DFT results

[r2SCAN, initial state alone] Ge4MoN14Th4Ti (space group P-4, No. 81), element: N: mean initial-state N 1s core-level binding energy = 394.49 eV, range of initial-state N 1s binding energies across sites = 0.75 eV